DFT results

DFT (r2SCAN) predicts that a (10$\bar{1}$0) slab of trigonal cobalt nickel tungsten phosphide CoNiW$_{2}$P$_{4}$ in P$\bar{3}$m1 (8.6 Å slab) has a WF of 5.06 eV.

DFT-PBEsol gives a (100)-oriented slab of strontium iridium nickel antimonide SrIrNiSb$_{2}$ (roughly 11 angstroms thick, using the ordered phase's crystallographic axes) a WF of 4.00 eV.

DFT (r2SCAN) predicts that a (10$\bar{1}$0) slab of hexagonal Ti-Co-Al compound TiCoAl in P6$_{3}$/mmc (10.8 Å slab) has a WF of 3.39 eV.

r2SCAN+SOC predicts that the (10-10) surface of YTaN2 in R-3m (3.7 Å film) has a WF of 3.48 eV.